First-principles data

When orthorhombic O$_{4}$PtRh$_{2}$ in Pmmn, orthorhombic is calculated with r2SCAN, the energy of formation is -0.70 eV/atom.

We ran r2SCAN+U on monoclinic C$_{2}$LiMnO$_{6}$ in P2/c, monoclinic and found that its energy of formation is -1.82 eV/atom.